* clean (110)-oriented molybdenum surface, one impact of a neutral 25 eV Cl atom, normally incident on a substrate at 0 K, aimed 0.1 Å off the outermost molybdenum atom, along a line 0.10 Å from top-layer molybdenum and 1.47 Å from molybdenum 2.1 Å beneath the top: r2SCAN molecular dynamics (remark: not checked against measurements; one trajectory, not a mean) kinetic energy of the reflected chlorine atom 4.90 eV, retained energy fraction of reflected Cl 19.6 %, outgoing angle of the reflected chlorine atom with respect to the surface normal 20 °, scattering angle θ of reflected chlorine (from the direction of incidence) 160 °